At the r²SCAN with a full core hole level, an O atom (neighbours In at 2.05 Å (which has 5 O), In at 2.13 Å (4 O), In at 2.19 Å (5 O); 3.24 Å from the defect) at an O vacancy (charge 0; the missing O was bonded to 3 In and 1 Zn; nearest metals In at 2.0 Å, In at 2.1 Å, In at 2.5 Å, Zn at 2.8 Å and In at 3.0 Å) in amorphous indium-zinc oxide (2:1 In:Zn) (1 eV broadening, energy scale calibrated to ZnO's measured peak) (remark: not checked against measurements; a learned potential made the glass; it may ionize in a larger cell) shows an oxygen K-edge photoabsorption cross section at peak 1 of 2 of 0.61 Mb and an oxygen K-edge photoabsorption cross section at peak 2 of 2 of 1.06 Mb.
At the LAK on r²SCAN geometries level, an O atom (bonded to 4 In; 3.22 Å from the defect) at an O vacancy holding two H (charge +2; as one H on metal and a hydroxyl; the missing O was bonded to 3 In; nearest metals In at 2.2 Å, In at 2.3 Å, In at 2.4 Å, In at 3.2 Å and In at 3.2 Å) in In2O3 in the amorphous phase (remark: such values missed their lab check; a learned potential made the glass) shows a ¹⁷O QCC (C_Q) of 1.67 MHz.
According to DD-PBE0 on HSE06 geometries, Mo replacing Ga in wurtzite GaN in P63mc, #186 (charge +2, spin 1/2, about Cs symmetry, nucleus: Mo with 4 N at 1.90 to 1.93 Å, part of the defect and with the most spin) has a Voronoi spin population of the atom of 0.743 electrons.
According to DFT-LDA, polar orthorhombic (Pca21) ZrO2 with Mg on 6.25% of the cation sites and W on 6.25% of the cation sites (stress-free, one quasi-random Zr28Mg2W2O64 cell, single domain, axis 1 the long one and 3 along the polarization as counted from fluorite) (remark: not checked against measurements) has a piezoelectric tensor component e33 of -1.82 C/m², a piezoelectric tensor component e31 of -1.56 C/m², a piezoelectric tensor component e32 of -1.68 C/m², a piezoelectric tensor component e15 of -0.22 C/m² and a piezoelectric tensor component e24 of 0.79 C/m².
According to transition-state theory on r²SCAN+rVV10 with PBEsol's prefactor, Bi/Pd(111) (single adatom) (remark: this method missed its lab check on barriers; the slab's magnetism may be an artefact; only a scale, as the barrier is under 3 kT) has a k_hop per path along the easiest direction (T = 250 °C) of 1.1e+11 s⁻¹ and a k_hop per path along the easiest direction (T = 400 °C) of 1.9e+11 s⁻¹.
According to r2SCAN meta-GGA, N-decorated O vacancy near the interface of amorphous SiO2 on amorphous InGaZnO4 (5.6 Å into the amorphous SiO2 from interface 1) (remark: one site in one model; shallow levels aren't counted; a charge that is stable in HSE06 wasn't tried in r2SCAN) has a lowest-formation-energy charge state with the Fermi level at the valence band edge of amorphous InGaZnO4 of 2 e and a q at EF = E_CBM of amorphous InGaZnO4 of 0.00 e.
According to DD-RSH-CAM, interstitial Li in HfZrO4 in Cmmm (remark: this charge state isn't settled) has a nearest-neighbor Li-O distance (charge state -1) of 1.83 Å.
According to optB88-vdW//rev-vdW-DF2, the Co(2,4-pentanedionate)3 surface species on (0001)-oriented cobalt (acac: acetylacetonate) (remark: the same calculation in rev-vdW-DF2 missed its lab check on binding energies) has a Gibbs free energy change on adsorption (harmonic) at 200 °C and 10 Pa of -0.97 eV, a Gibbs free energy change on adsorption (harmonic) at 300 °C and 10 Pa of -0.61 eV and a Gibbs free energy change on adsorption (harmonic) at 400 °C and 10 Pa of -0.26 eV.
According to HSE06 on r²SCAN geometries, an O atom (bonded to 2 Ga and 1 Zn; 3.06 Å from the defect) (the higher in coupling of 2 such) at interstitial H (charge +1; as a hydroxyl; nearest metals Zn at 2.4 Å, Zn at 2.5 Å, Ga at 2.6 Å, Zn at 2.7 Å and Ga at 3.4 Å) in amorphous gallium-zinc oxide (1:2 Ga:Zn) (remark: such values missed their lab check; a learned potential made the glass; includes a lasting rearrangement of the glass) has a ¹⁷O QCC (C_Q) of 6.52 MHz.
At the rev-vdW-DF2 level, CH3CO adsorbed on Al/Cu-terminated η2-CuAl(001) (axes b < c < a) (remark: this method missed its lab check) shows a reaction energy to form it from the gases CH4, H2O and H2 of 1.28 eV.
According to ωB97X-D3(BJ), the ligand redistribution RuF5(g) + AlI3(g) → RuF4I(g) + AlFI2(g) has a Ru-I bond length in the first product (bond formed by the reaction) of 2.48 Å, a BO_Mayer(Ru–I) of the new bond in product 1 of 1.30, a Hirshfeld charge of Ru in the first product of 0.82 e, a length of the new aluminum–fluorine bond in the second reaction product of 1.64 Å, a Mayer bond order of the new Al-F bond in the second product of 1.14 and a partial atomic charge of aluminum in the second product (Hirshfeld method) of 0.50 e.
At the RPBE on rescaled rev-vdW-DF2 geometries level, near-surface outward diffusion of atomic Cl in the Si-terminated IrSi(011) slab (axes b < a < c, 1.3 Cl atoms/nm², from its most stable site up to 2.15 Å deep to that on the surface) (remark: not checked against measurements; a host atom moved far off its site; metastable, as a structure with a displaced host atom lies over 1 eV lower; a whole plane shifted sideways, so it may depend on the slab's size; a lower minimum on the inner side makes the barrier from there higher; the saddle leads to a state with a displaced host atom; not the effective barrier, as the route passes a lower minimum that would trap the atom) shows an energy of the saddle point relative to the starting site, without zero-point energy of 0.38 eV.
At the r²SCAN+rVV10 level, Si0.5Ge0.5(100)-(2×1) bearing one H on each dimer atom, following adsorption of 2.4 HCl per square nanometre (1.23 nm² cell) (remark: a rebuilt layer, which a real surface needn't reach; one random arrangement of the alloy; this method missed its lab check on level shifts) shows a shift of the vacuum level from the unmodified surface, relative to the potential deep in the slab of 0.32 eV.
According to r2SCAN meta-GGA, an O atom (bonded to 3 Ga; 3.81 Å from the defect) at interstitial H (charge -1; as a hydroxyl; nearest metals Ga at 2.4 Å, Ga at 2.5 Å, Ga at 2.9 Å, Ga at 3.0 Å and Ga at 3.2 Å) in amorphous gallium-zinc oxide (5:1 Ga:Zn) (remark: such values missed their lab check; a learned potential made the glass; metals trap two of the electrons; includes a lasting rearrangement of the glass) has a ¹⁷O QCC (C_Q) of 4.92 MHz and a quadrupolar asymmetry parameter ηQ of 0.86.
According to r2SCAN meta-GGA, an O atom (bonded to 1 In, 1 Ga and 2 Zn; 3.01 Å from the defect) at interstitial H (charge -1; as a hydroxyl; nearest metals Ga at 2.4 Å, Ga at 2.5 Å, In at 2.6 Å, In at 2.9 Å and Ga at 3.3 Å) in amorphous In-Ga-Zn oxide (In:Ga:Zn = 3:2:1) (remark: not checked against measurements; a learned potential made the glass; metals trap two of the electrons, and in HSE06 such forms are almost never as stable as charge +1; without the cell's charged background, about 0.2 eV higher per unit of positive charge; with the core hole its sign may differ) has an O 1s BE shift (initial state only) vs. mean O BE of the defect-free film of 0.00 eV and a change in the atom's initial-state O 1s binding energy on introducing the defect of 0.68 eV.
At the PBEsol on rescaled r²SCAN geometries level, C in an interstitial position in Ta5N6 in P63/mcm, #193 (most stable site, C takes a site of N and pushes that atom out, C next to 1 N, host N displaced off the lattice sites, C taken from diamond) (remark: not checked against measurements; the real crystal is probably full of vacancies, unlike this ideal one) shows a heat of solution without zero-point correction of 3.92 eV.
According to r²SCAN-D4/SMD//B3LYP-D4, water attack on Si(SiH3)3-H (a cluster analogue of silicon) with Si–H bond rupture in aqueous media (2 further explicit waters, in pure water, direct path with no adduct) (remark: this method missed its lab check) has a free energy of the pre-reaction complex with respect to the isolated reactants at 25 °C of 24.3 kJ mol⁻¹, a ΔG‡ vs. separated reactants (Si–O formation, Si–H cleavage, 3 H transfers, 25 °C) of 131.6 kJ mol⁻¹ and a ΔGPC relative to isolated reactants (T = 25 °C) of -24.8 kJ mol⁻¹.
At the HSE06 hybrid DFT level, an O vacancy near the interface of a SiO2 layer on the polar faces of Al0.25Ga0.75N (1.8 Å into the amorphous SiO2 from interface 2, the N face, (000-1), of Al0.25Ga0.75N against SiO2, at a site bonded to 1 Ga + 1 Si) (remark: one site in one model; a metastable level; the defect moves or rebonds away from this site; not converged with the cell's size; this method missed its lab check) shows a +1/0 trap level above the valence band edge of amorphous SiO2 of 2.22 eV and a trap level (+1/0) below EC of a-SiO2 of 5.26 eV.
According to transition-state theory with Eckart tunneling on PBE0-D3(BJ)//ωB97X-D3(BJ), the gas-phase oxidative addition Ru(CH3)Cp(CO) + CH3OH → RuH(CH3O)(CH3)Cp(CO) (remark: the same calculation in ωB97M-V missed its lab check on rates; may be far slower at low pressure) has a log10 of the high-pressure-limit rate constant (cm³ molecule⁻¹ s⁻¹) at 100 °C of -19.6, a log10 of the high-pressure-limit rate constant (cm³ molecule⁻¹ s⁻¹) at 200 °C of -18.7, a log10 of the high-pressure-limit rate constant (cm³ molecule⁻¹ s⁻¹) at 300 °C of -18.1 and a log10 of the high-pressure-limit rate constant (cm³ molecule⁻¹ s⁻¹) at 400 °C of -17.6.
At the RPBE//rev-vdW-DF2 level, the loss of one H atom from adsorbed HCOOH to the Mo(321) surface, leaving HCOO* and H*, at a CO precoverage of 9.0 per nm² (1.11 nm² cell) (remark: the surface itself rearranges; the layer has a lower arrangement that the search missed; the search may have missed a lower arrangement of the layer) shows a forward activation barrier from the adsorbed reactant of 1.05 eV.
According to r2SCAN meta-GGA, Co replacing Si at the coincidence interface between tetragonal MoSi2 (110) and β-phase Si3N4 (0001) (one solute atom per 0.53 nm², matched at 3:1 surface cells, rotated by 29.9°, Si3N4 strained by 3.1% and 2.8%) (remark: not checked against measurements; an idealized interface, with no sites tried inside the Si3N4; the fracture surfaces are metastable) has a surface segregation energy of a substitutional solute from bulk MoSi2 onto the MoSi2 fracture surface (< 0 when bound) of -1.50 eV.
According to r²SCAN on HSE06 geometries, a defect pair of F in an interstitial position and W replacing In in ZnGaInO4 in P2/m, #10 (Ga and Zn ordered in rows, charge +1, spin 1/2, on the In site with 6 O at a mean 2.19 Å, about Cs symmetry, nucleus: In with 6 O at 2.12 to 2.32 Å, 3.32 Å from the atom with the most spin, mean of 2 alike) (remark: sensitive to the k-mesh; rough, as it's sensitive to the k-mesh; the isotropic part lacks core polarization) has an isotropic hyperfine coupling constant a_iso for ¹¹⁵In of 17.9 MHz and a b(¹¹⁵In) (A∥ = a + 2b) of 0.43 MHz.
At the r²SCAN+rVV10 level, Ruddlesden-Popper Sr5Ti4O13 with 1 K for Sr and 1 Ta for Ti in 2 formula units (lowest arrangement found, stress-free, space group C2) (remark: not checked against measurements) shows an oxygen character of the valence-band-edge states of 0.98 and a fractional contribution of titanium to the conduction band edge of 0.95.
According to RPBE, a single Ru adatom on Ta(110) with Mn in a quarter of its top layer (remark: not checked against measurements; the clean slab's structure differs between functionals; the added element's arrangement is assumed) has an activation energy for adatom hopping along the easiest direction of 0.732 eV and an exchange-mechanism migration barrier of the adatom at the surface of 0.530 eV.